Simulation summary

| Compound | Case | Method | Remark | Result |
|---|---|---|---|---|
| a-Al$_{2}$O$_{3}$ (7.2 OH/nm²) | surface Al atom (bonded to 4 O, and to C of the adsorbate; 1.6 Å below the adsorbate-free surface's top heavy atom) beside intact adsorbed MgCp2, adsorbate coverage of 0.90 per nm² | PBEsol ΔSCF on r2SCAN+rVV10 geometries | its lab check passed, but had no case like this; one small patch, and a learned potential made the glass; the surface is metastable, as it has a lower form; partly dissociated, with a bond stretched by over 18%; its calibration, in a metal, may not carry over; a bond of the surface opens | core-level Al 2p3/2 binding energy (from the vacuum level of the adsorbate-free surface, calibrated to one measured line) 79.08 eV |
| bare NiAl(110) | surface Al atom (bonded to 8 Ni and 5 Al, and to C of the adsorbate; 2.0 Å below the adsorbate-free surface's top heavy atom) beside reacted CF (split into C (on Al and Ni) and F (on Al)), coverage 1.08 per nm² | RPBE ΔSCF on r2SCAN+rVV10 geometries | its lab check passed, but had no case like this; its calibration, in a metal, may not carry over; other products may be lower | core-level Al 2p3/2 binding energy (from the Fermi level, calibrated to one measured line) 72.68 eV |
| clean RuAl(110) slab | Al atom (in C4H10AlO; bonded to O and C, and to 2 Ru of the surface) of reacted AlMe2(OiPr) (split into C4H10AlO (on Al and Ru) and CH3 (on Ru)), adsorbate coverage of 1.00 per nm² | r2SCAN ΔSCF on r2SCAN+rVV10 geometries | its lab check passed, but had no case like this; its calibration, in a metal, may not carry over; other products may be lower | core-level Al 2p3/2 binding energy (from the Fermi level, calibrated to one measured line) 72.41 eV |